According to r2SCAN meta-GGA, Zr6MnSn2 (space group P-62m, No. 189) (under 8 GPa) has a N(E) within ~0.2 eV of EF of 0.997 states/eV per atom.
At the DFT-LDA level, CaAgAs (space group P6_3mc, No. 186) shows a calculated direct band gap of 0.162 eV.
At the vdW-DF-cx level, PbH3BrClF (space group Pnma, No. 62) shows an electron effective mass m* of 1.83 m₀.
At the TASK level, C3H5AuFN (space group P2_1/m, No. 11) shows an electron effective mass m* of 2.99 m₀.
According to GGA-PBEsol, Co2NiCu (space group P4mm, No. 99) has a formation enthalpy of 0.1 eV atom⁻¹.
At the Stillinger-Weber (force field) level, Hg3Zn3S4Se2 (space group P3m1, No. 156) (+0.75% strain applied along the [11-20] axis) shows an E_strained − E_unstrained of 0.308 meV per atom and a uniaxial stress (tension positive) of 0.563 GPa.
According to vdW-DF-C09, V5Ir (space group Cmmm, No. 65) (under 2 GPa) has a calculated bandgap energy of 0.0 eV.
At the PET-OMat-S+D3(BJ) (machine-learned potential) level, MgSc2Se4 (space group I-4, No. 82) shows a lowest optical phonon frequency at Γ (imaginary shown as negative) of 63.79 cm^-1.